Formula  Space group  Case  Functional  Remark  Result
clean Al(111)  -  ordered monolayer of the carboxylic acid C13H10O2 (R-COOH → RCOO* + ½ H2, R = biphenyl-4-yl), packing density 4.84 molecules/nm², 2 per supercell  optB88-vdW on rev-vdW-DF2 geometries  not checked against measurements; a thicker slab binds a little more weakly  energy of reaction per attached molecule starting from the unfunctionalised substrate and the gas (negative if downhill) -2.90 eV
a-In-Sn-Zn-O (In:Sn:Zn = 1:1:1) containing an H_i defect  -  avg. over sites  DD-PBE0  a learned potential made the glass; not checked against measurements; some of its traps are shallow in r2SCAN, and may ionise in a larger cell  (+1/-1) charge transition level below the CBM -0.58 eV; thermodynamic transition level ε(+1/-1) measured downwards from the CBM, after any downhill hop in each charge state -0.61 eV
decomposition of chemisorbed or physisorbed CH3CH to surface-bound CH2CH and H on Al/Ru-terminated RuAl(110)  -  -  rev-vdW-DF2  not checked against measurements  ΔE_rxn (species adsorbed separately) -0.35 eV
rock-salt MgO  -  complex of a gallium-on-magnesium substitution and a nitrogen-on-oxygen substitution, charge -1, spin 1/2, about C4v symmetry, nucleus: O with 5 Mg at 2.02 to 2.11 Å and 1 Ga at 2.22 Å, 2.22 Å from the atom with the most spin, mean of 4 alike  r2SCAN on HSE06 geometries  this charge is never the stable one  electric quadrupole interaction constant eQV_zz/h of O-17 -0.64 MHz; net spin within the atom's Voronoi cell 0.063 electrons
amorphous In-Ga mixed oxide with a molar In-to-Ga ratio of 1:1  -  Ga atom (bonded to 4 O; 3.25 Å from the defect) at interstitial H (charge -1; as H on metal; nearest metals In at 1.8 Å, Ga at 2.9 Å, Ga at 3.0 Å, Ga at 3.2 Å and Ga at 3.3 Å)  DFT (r2SCAN)  such values missed their lab check; a learned potential made the glass; usually not the lowest form at this charge  ⁷¹Ga quadrupole coupling constant (C_Q) 24.1 MHz; asymmetry parameter of the nuclear quadrupole interaction 0.47
amorphous Ga-Zn mixed oxide with a molar Ga-to-Zn ratio of 1:2  -  Ga atom (with a share of the trapped electrons; neighbours O at 1.90, 1.91 and 1.93 Å; nearest metal Zn at 2.60 Å; 5.35 Å from the defect) at interstitial H (charge -1; as a hydroxyl; nearest metals Zn at 2.5 Å, Zn at 2.6 Å, Ga at 2.7 Å, Zn at 2.7 Å and Ga at 2.7 Å)  HSE06 ΔSCF on r2SCAN geometries  not checked against measurements; a learned potential made the glass; metals trap two of the electrons, and in HSE06 such forms are almost never as stable as charge +1; includes a lasting rearrangement of the glass; without the cell's charged background, about 0.2 eV higher per unit of positive charge  core-electron binding energy shift ΔCEBE of Ga 2p from the Ga mean in the defect-free film -0.57 eV
N on O's site near the interface of amorphous Al2O3 on amorphous In3GaZn2O8  -  2.4 Å into the amorphous In3GaZn2O8 from interface 1  TASK  one site in one model; the glass itself may hold the carrier; the same calculation in HSE06 missed its lab check  Et − Ev (0/-1), a-In3GaZn2O8 1.07 eV
NTa  P-6m2  interstitial iodine atom, I kicks out one N and occupies its site, HI and H2 partial pressures of 1 bar each, neglecting compound formation  RPBE on rescaled r2SCAN geometries  not checked against measurements; the small cell strains the interstitial, raising its energy  common logarithm of the equilibrium I-to-host atom ratio in solid solution at 100 °C -215.0; common logarithm of the equilibrium I-to-host atom ratio in solid solution at 400 °C -121.7; common logarithm of the equilibrium I-to-host atom ratio in solid solution at 800 °C -78.4
amorphous SiOₓ with x = 1.75 (modelled as Si40O70)  -  reaction Si-O + HCl → Si-Cl + H-O of one molecule with one Si-O bond, at one 1.65 Å bond picked for a low transition state, with the attacked Si bonded to 3 O and 1 Si, and the leaving O to 2 Si at an angle of 135° to the bond  rev-vdW-DF2 on r2SCAN+rVV10 geometries  the same calculation in r2SCAN+rVV10 missed its lab check on reaction energies; the glass is a bond-switching model  product-state energy with the free molecule plus empty glass as the zero of energy (negative = more stable) -0.21 eV
reaction Ru(CH2CHCH2)2(cod)* → Ru(cyclo[CCH2CH2CHCHCH2CH2CH])(CH2CHCH2)2* + H* on Ru(0001) precovered with 1.9 CH2CHCH2 per nm²  -  1.59 nm² cell, cod: 1,5-cyclooctadiene  harmonic transition-state theory on optB88-vdW//rev-vdW-DF2  the same calculation in rev-vdW-DF2 missed its lab check on clean surfaces' barriers; the barrier may be too high, as the path starts above the reactants' lowest state; any barrier to entering the layer is left out; may be too fast, as any rise to the separated fragments isn't counted  log10(reaction probability per collision from the gas) at 300 °C, site blocking by the layer ignored -3.4
bare GaAs(110) following fluorine adsorption, 13.3 × 10¹⁴ cm⁻² F added  -  removal of one surface atom as AsF3(g), surface area of 1.35 nm² per cell  RPBE//r2SCAN+rVV10  not checked against measurements; a rebuilt layer, which a real surface needn't reach; an upper bound  lowest-energy removal cost among the sites examined, any ligands taken off the surface 1.75 eV
saddle point for the gas-phase IrCl3 + SiH2Cl2 → Ir(SiHCl2)Cl2 + HCl silylation reaction  -  on the triplet potential energy surface, elementary step 1 of 2  ωB97X-D3(BJ)  -  Ir–Cl distance (bond broken in the reaction) 2.23 Å; Ir-Cl MBO (bond broken on reaction) 1.06; H–Si distance (bond broken in the reaction) 1.87 Å; H-Si MBO (bond broken on reaction) 0.32; Ir-Si bond distance (bond that forms during the reaction) 2.37 Å; iridium-silicon bond order from Mayer analysis for the bond that the reaction forms 0.75
decomposition of adsorbed SiI2 to adsorbed SiI and adsorbed I on silicon-terminated TaSi2(10-12) with 15.7 preadsorbed silicon atoms per square nanometer  -  in-plane cell area 1.53 nm²  harmonic transition-state theory on optB88-vdW//rev-vdW-DF2  the same calculation in rev-vdW-DF2 missed its lab check on clean surfaces' barriers; the barrier may be too high, as the path starts above the reactants' lowest state; counts from the reactant's rearranged layer; the top may be too high, as its layer is in a higher form than the reactant's; the layer is metastable  log10 γ at 300 °C, γ = reaction probability per gas-surface collision 0.0
cubic O3Y2  Ia-3  tin-on-yttrium substitution, 6-coordinate Y site, mean Y–O bond length 2.28 Å, spin-only moments 0 μB (charge +1) and 1 μB (charge 0)  DFT (r2SCAN)  one charge is never the lowest (negative U); the host also self-traps holes; from an extrapolated curve; such barriers missed their lab check, and real ones can be far lower  non-radiative hole-capture barrier by Marcus theory, starting from charge state 0 1.40 eV
(101)-oriented α-cristobalite SiO2 with 4.9 single surface silanol groups per square nanometer  -  etch step (*O)3Si(NH2) + HF(g) + H2O(g) → (*O)3SiF + H2O(g) + NH3(g) (HF replacing NH2, with H2O as the proton's relay), simulation cell of 1.63 nm²  HSE06-D3(BJ)//r2SCAN+rVV10 with a CCSD(T) cluster correction  r2SCAN+rVV10 missed its lab check on barriers; a higher saddle may lie on the way; a proton is already shared or passed in the adsorbed state; other bonds change too  forward barrier from the adsorbed state 0.88 eV
LaF3(0001)  -  ligand transfer F* + SiBr(CH3)3 → Br* + SiF(CH3)3, which hands Br to a top La atom (originally bonded to 9 F), 1.33 nm² cell  ωB97M-V//r2SCAN+rVV10  not checked against measurements  E_ads before reaction (negative = bound) -0.66 eV; ΔE_rxn (separated reactants → separated products) -0.70 eV; energy change from the separated reactants to the products as adsorbed, desorption not included -0.39 eV
reaction of Rh(acac)2* with O* to form Rh(CH3C(O)CHC(CH2)O)(acac)* and OH* on the Rh(100) surface  -  acac: acetylacetonate  rev-vdW-DF2  this method missed its lab check  activation barrier from reactants adsorbed at infinite separation 0.76 eV
HfO2(-111) (monoclinic, hydroxylated, 2.3 terminal OH + 2.3 bridging OH + 2.3 H2O per nm²)  -  F atom (bonded to Hf of the surface; accepting an H bond from O) of reacted XeF2 (split into Xe (with no bond to the surface) and 2 × F (on Hf)), at a coverage of 0.76/nm²  PBEsol ΔSCF on r2SCAN+rVV10 geometries  not checked against measurements; other products may be lower  F 1s core-level shift (CLS) from the line of F bound to Xe in gas-phase XeF2 -2.95 eV
3C-CSi  -  manganese-on-silicon substitution, 3C polytype, charge +1, spin 1, about Td symmetry, nucleus: Si with 4 C at 1.88 to 1.91 Å, 3.1 Å from the atom with the most spin, mean of 12 alike  PBEsol on HSE06 geometries  may be spin-contaminated; the isotropic part lacks core polarization  isotropic part of the ²⁹Si hyperfine tensor -13.9 MHz; anisotropic ²⁹Si hyperfine constant b (A∥ = a + 2b) -1.37 MHz
adsorbed NO on Ir(111) (cyclopentadienyl precoverage 1.9 nm⁻²)  -  in-plane cell area 1.61 nm²  optB88-vdW//rev-vdW-DF2  the same calculation in rev-vdW-DF2 missed its lab check on clean surfaces; the layer has a lower arrangement that the search missed  adsorption energy E_ads (negative = bound) -2.22 eV
rutile O2Ti  -  yttrium-on-titanium substitution, charge 0, spin 1/2, about C1 symmetry, nucleus: O with 3 Ti at 1.92 to 2.05 Å, 2.75 Å from the atom with the most spin  PBEsol on HSE06 geometries  -  isotropic ¹⁷O hyperfine constant A_iso -2.92 MHz; ¹⁷O dipolar hyperfine coupling T (A∥ = a_iso + 2T) -5.57 MHz; net spin within the atom's Voronoi cell 0.035 electrons
the gas-phase protolysis Pt(CH3O)2F4 + CH3OH → Pt(CH3O)3F3 + HF  -  -  ωB97X-D3(BJ)  -  reaction entropy change ΔS at 298 K and a pressure of 1 bar -19.0 J/(mol K); zero-point vibrational energy contribution to the heat of reaction -5.7 kJ mol⁻¹
clean AlN(10-10)  -  reaction AsH3(g) → AsH2* + H* (dissociative adsorption; AsH2 goes to the Al atom and H to the N atom) at two bonded surface atoms (bare Al and bare N), 1.23 nm² cell  r2SCAN+rVV10  its k-points omit Γ, so the gap may be too wide  ε_HOMO of the starting slab relative to the vacuum level -5.84 eV; energy of the slab's lowest unoccupied state relative to the vacuum level before reaction -2.42 eV
polar orthorhombic (Pca21) Hf0.5Zr0.5O2 with Ca on 6.25% of the cation sites and compensating vacancies on 3.12% of the O sites  -  (001) film at 0% biaxial strain, one quasi-random Hf15Zr15Ca2O62 cell, uniform polarization reversal with the polar and spacer layers swapping roles  r2SCAN+rVV10  -  average relative displacement of anions and cations on polarization reversal 0.492 Å; average dynamical charge per anion along the switching path -1.98 e